Calculated properties

When (2P + 1Si + 1H)/Si(001) in geometry 140095 is calculated with PBEsol, the relative energy (starting structure = 0) is 0.20 eV.